DFT results

a collision-limit estimate on PBE0-D3(BJ) gives the gas-phase reaction Se(OSiMe3)2 → Se(OSiMe3) + OSiMe3 (remark: not checked against measurements) a log10 of the upper-bound first-order rate constant (s⁻¹) in the high-pressure limit at 200 °C of -11.4, a log10 of the upper-bound first-order rate constant (s⁻¹) in the high-pressure limit at 300 °C of -5.9 and a log10 of the upper-bound first-order rate constant (s⁻¹) in the high-pressure limit at 400 °C of -2.0. a collision-limit estimate on ωB97M-V//PBE0-D3(BJ) predicts that the gas-phase reaction Ga(EtCp) → Ga + EtCp (remark: not checked against measurements) has a log10 of the upper-bound first-order rate constant (s⁻¹) in the high-pressure limit at 200 °C of -20.4, a log10 of the upper-bound first-order rate constant (s⁻¹) in the high-pressure limit at 300 °C of -13.8 and a log10 of the upper-bound first-order rate constant (s⁻¹) in the high-pressure limit at 400 °C of -9.2. a collision-limit estimate on ωB97M(2)//PBE0-D3(BJ) gives the gas-phase reaction Hf(MeCp)H3 → Hf(MeCp)H2 + H (remark: not checked against measurements) a log10 of the upper-bound first-order rate constant (s⁻¹) in the high-pressure limit at 200 °C of -19.4, a log10 of the upper-bound first-order rate constant (s⁻¹) in the high-pressure limit at 300 °C of -13.0 and a log10 of the upper-bound first-order rate constant (s⁻¹) in the high-pressure limit at 400 °C of -8.4. a collision-limit estimate on r2SCAN-D4//PBE0-D3(BJ) predicts that the gas-phase reaction ZnHMe → ZnMe + H (remark: not checked against measurements) has a log10 of the upper-bound first-order rate constant (s⁻¹) in the high-pressure limit at 200 °C of -19.2, a log10 of the upper-bound first-order rate constant (s⁻¹) in the high-pressure limit at 300 °C of -13.0 and a log10 of the upper-bound first-order rate constant (s⁻¹) in the high-pressure limit at 400 °C of -8.5. a collision-limit estimate on ωB97M-V//PBE0-D3(BJ) gives the gas-phase reaction TeH(OSiMe3) → TeH + OSiMe3 (remark: not checked against measurements; spin-orbit coupling is treated only roughly) a log10 of the upper-bound first-order rate constant (s⁻¹) in the high-pressure limit at 200 °C of -10.6, a log10 of the upper-bound first-order rate constant (s⁻¹) in the high-pressure limit at 300 °C of -5.7 and a log10 of the upper-bound first-order rate constant (s⁻¹) in the high-pressure limit at 400 °C of -2.3. a collision-limit estimate on ωB97M-V//PBE0-D3(BJ) predicts that the gas-phase reaction Co(CO)4 → Co(CO)3 + CO (remark: not checked against measurements; unsure, as CCSD(T) disagrees) has a log10 of the upper-bound first-order rate constant (s⁻¹) in the high-pressure limit at 200 °C of 6.2, a log10 of the upper-bound first-order rate constant (s⁻¹) in the high-pressure limit at 300 °C of 8.2 and a log10 of the upper-bound first-order rate constant (s⁻¹) in the high-pressure limit at 400 °C of 9.6. a collision-limit estimate on CCSD(T)//PBE0-D3(BJ) predicts that the gas-phase reaction Ti(MeCp)(NMe2)3 → Ti(MeCp)(NMe2)2 + NMe2 (remark: not checked against measurements) has a log10 of the upper-bound first-order rate constant (s⁻¹) in the high-pressure limit at 200 °C of -12.6, a log10 of the upper-bound first-order rate constant (s⁻¹) in the high-pressure limit at 300 °C of -6.9 and a log10 of the upper-bound first-order rate constant (s⁻¹) in the high-pressure limit at 400 °C of -2.9. a collision-limit estimate on ωB97M-V//PBE0-D3(BJ) gives the gas-phase reaction GeF4(thf) → GeF4 + THF (thf: tetrahydrofuran) (remark: not checked against measurements) a log10 of the upper-bound first-order rate constant (s⁻¹) in the high-pressure limit at 200 °C of 11.5 and a log10 of the upper-bound first-order rate constant (s⁻¹) in the high-pressure limit at 300 °C of 12.6. a collision-limit estimate on r2SCAN-D4//PBE0-D3(BJ) gives the gas-phase reaction GeCl3(OPh) → GeCl3 + OPh (remark: not checked against measurements) a log10 of the upper-bound first-order rate constant (s⁻¹) in the high-pressure limit at 200 °C of -8.2, a log10 of the upper-bound first-order rate constant (s⁻¹) in the high-pressure limit at 300 °C of -3.3 and a log10 of the upper-bound first-order rate constant (s⁻¹) in the high-pressure limit at 400 °C of 0.2. a collision-limit estimate on r2SCAN-D4//PBE0-D3(BJ) predicts that the gas-phase reaction ZnHI → ZnH + I (remark: not checked against measurements) has a log10 of the upper-bound first-order rate constant (s⁻¹) in the high-pressure limit at 200 °C of -20.2, a log10 of the upper-bound first-order rate constant (s⁻¹) in the high-pressure limit at 300 °C of -13.9 and a log10 of the upper-bound first-order rate constant (s⁻¹) in the high-pressure limit at 400 °C of -9.5. a collision-limit estimate on r2SCAN-D4//PBE0-D3(BJ) predicts that the gas-phase reaction SnCl(NMe2)3 → SnCl(NMe2)2 + NMe2 (remark: not checked against measurements) has a log10 of the upper-bound first-order rate constant (s⁻¹) in the high-pressure limit at 200 °C of 1.1, a log10 of the upper-bound first-order rate constant (s⁻¹) in the high-pressure limit at 300 °C of 4.6 and a log10 of the upper-bound first-order rate constant (s⁻¹) in the high-pressure limit at 400 °C of 7.0. a collision-limit estimate on r2SCAN-D4//PBE0-D3(BJ) predicts that the gas-phase reaction ZrF(OMe)3 → ZrF(OMe)2 + OMe (remark: not checked against measurements) has a log10 of the upper-bound first-order rate constant (s⁻¹) in the high-pressure limit at 200 °C of -29.7, a log10 of the upper-bound first-order rate constant (s⁻¹) in the high-pressure limit at 300 °C of -21.0 and a log10 of the upper-bound first-order rate constant (s⁻¹) in the high-pressure limit at 400 °C of -14.8. a collision-limit estimate on CCSD(T)//PBE0-D3(BJ) gives the gas-phase reaction Zr(MeCp)Me3 → Zr(MeCp)Me2 + Me (remark: not checked against measurements) a log10 of the upper-bound first-order rate constant (s⁻¹) in the high-pressure limit at 200 °C of -14.8, a log10 of the upper-bound first-order rate constant (s⁻¹) in the high-pressure limit at 300 °C of -9.0 and a log10 of the upper-bound first-order rate constant (s⁻¹) in the high-pressure limit at 400 °C of -5.0. a collision-limit estimate on r2SCAN-D4//PBE0-D3(BJ) predicts that the gas-phase reaction TaCl4(Me-amd) → TaCl4 + Me-amd (Me-amd: N,N'-dimethylacetamidinato) (remark: not checked against measurements) has a log10 of the upper-bound first-order rate constant (s⁻¹) in the high-pressure limit at 200 °C of -20.9, a log10 of the upper-bound first-order rate constant (s⁻¹) in the high-pressure limit at 300 °C of -13.8 and a log10 of the upper-bound first-order rate constant (s⁻¹) in the high-pressure limit at 400 °C of -8.8. a collision-limit estimate on ωB97M(2)//PBE0-D3(BJ) predicts that the gas-phase reaction PCl2(NCO) → PCl2 + NCO (remark: not checked against measurements) has a log10 of the upper-bound first-order rate constant (s⁻¹) in the high-pressure limit at 200 °C of -20.9, a log10 of the upper-bound first-order rate constant (s⁻¹) in the high-pressure limit at 300 °C of -14.0 and a log10 of the upper-bound first-order rate constant (s⁻¹) in the high-pressure limit at 400 °C of -9.3. a collision-limit estimate on PBE0-D3(BJ) predicts that the gas-phase reaction In(allyl)Cl2 → InCl2 + allyl (remark: not checked against measurements) has a log10 of the upper-bound first-order rate constant (s⁻¹) in the high-pressure limit at 200 °C of -1.8, a log10 of the upper-bound first-order rate constant (s⁻¹) in the high-pressure limit at 300 °C of 1.8 and a log10 of the upper-bound first-order rate constant (s⁻¹) in the high-pressure limit at 400 °C of 4.2. a collision-limit estimate on r2SCAN-D4//PBE0-D3(BJ) gives the gas-phase reaction Al(dmap)3 → Al(dmap)2 + dmap (dmap: 1-dimethylamino-2-propoxo) (remark: not checked against measurements) a log10 of the upper-bound first-order rate constant (s⁻¹) in the high-pressure limit at 200 °C of -29.1, a log10 of the upper-bound first-order rate constant (s⁻¹) in the high-pressure limit at 300 °C of -20.2 and a log10 of the upper-bound first-order rate constant (s⁻¹) in the high-pressure limit at 400 °C of -14.0. a collision-limit estimate on ωB97M-V//PBE0-D3(BJ) gives the gas-phase reaction Zr(CF3)Cl3 → ZrCl3 + CF3 (remark: not checked against measurements) a log10 of the upper-bound first-order rate constant (s⁻¹) in the high-pressure limit at 200 °C of -11.2, a log10 of the upper-bound first-order rate constant (s⁻¹) in the high-pressure limit at 300 °C of -6.0 and a log10 of the upper-bound first-order rate constant (s⁻¹) in the high-pressure limit at 400 °C of -2.3. a collision-limit estimate on PBE0-D3(BJ) predicts that the gas-phase reaction Zr(NMe2)3(SMe) → Zr(NMe2)3 + SMe (remark: not checked against measurements) has a log10 of the upper-bound first-order rate constant (s⁻¹) in the high-pressure limit at 200 °C of -21.8, a log10 of the upper-bound first-order rate constant (s⁻¹) in the high-pressure limit at 300 °C of -14.7 and a log10 of the upper-bound first-order rate constant (s⁻¹) in the high-pressure limit at 400 °C of -9.8. a collision-limit estimate on PBE0-D3(BJ) predicts that the gas-phase reaction Ir(allyl)(CO)3 → Ir(allyl)(CO)2 + CO (remark: not checked against measurements) has a log10 of the upper-bound first-order rate constant (s⁻¹) in the high-pressure limit at 200 °C of 8.4, a log10 of the upper-bound first-order rate constant (s⁻¹) in the high-pressure limit at 300 °C of 10.1 and a log10 of the upper-bound first-order rate constant (s⁻¹) in the high-pressure limit at 400 °C of 11.2. a collision-limit estimate on PBE0-D3(BJ) gives the gas-phase reaction AsCl2(OEt) → AsCl2 + OEt (remark: not checked against measurements) a log10 of the upper-bound first-order rate constant (s⁻¹) in the high-pressure limit at 200 °C of -12.4, a log10 of the upper-bound first-order rate constant (s⁻¹) in the high-pressure limit at 300 °C of -6.8 and a log10 of the upper-bound first-order rate constant (s⁻¹) in the high-pressure limit at 400 °C of -2.8. a collision-limit estimate on PBE0-D3(BJ) predicts that the gas-phase reaction ZnEt2 → ZnEt + Et (remark: not checked against measurements) has a log10 of the upper-bound first-order rate constant (s⁻¹) in the high-pressure limit at 200 °C of -9.3, a log10 of the upper-bound first-order rate constant (s⁻¹) in the high-pressure limit at 300 °C of -4.3 and a log10 of the upper-bound first-order rate constant (s⁻¹) in the high-pressure limit at 400 °C of -0.8. a collision-limit estimate on ωB97M(2)//PBE0-D3(BJ) predicts that the gas-phase reaction GaMe2Cl → GaMe2 + Cl (remark: not checked against measurements) has a log10 of the upper-bound first-order rate constant (s⁻¹) in the high-pressure limit at 200 °C of -33.9, a log10 of the upper-bound first-order rate constant (s⁻¹) in the high-pressure limit at 300 °C of -25.1 and a log10 of the upper-bound first-order rate constant (s⁻¹) in the high-pressure limit at 400 °C of -18.9. a collision-limit estimate on PBE0-D3(BJ) predicts that the gas-phase reaction Se(iBu)Cl → SeCl + iBu (remark: not checked against measurements) has a log10 of the upper-bound first-order rate constant (s⁻¹) in the high-pressure limit at 200 °C of -9.4, a log10 of the upper-bound first-order rate constant (s⁻¹) in the high-pressure limit at 300 °C of -4.4 and a log10 of the upper-bound first-order rate constant (s⁻¹) in the high-pressure limit at 400 °C of -0.9.